PBEsol+D3 run on tetragonal ordered HgSn0.5Si0.5P2 (I-4) finished: calculated smallest direct gap = 0.585 eV